First-principles data

Formula  System  Functional  Remark  First transition-state free energy referenced to the reactants at infinite separation (silicon–fluorine bond formation, 25 °C) [kJ mol⁻¹]
HF2⁻-induced splitting of the Si–N bond of the water-solvated silicon nitride cluster SiF3-NHSiH3  1 additional explicit water molecule(s), etchant 1 mol/L, associative pathway  r2SCAN-D4/SMD//B3LYP-D4  this method missed its lab check; the vibrations don't confirm a saddle; with so few waters the separated reactants lie too high, so the etchant seems too reactive  19.9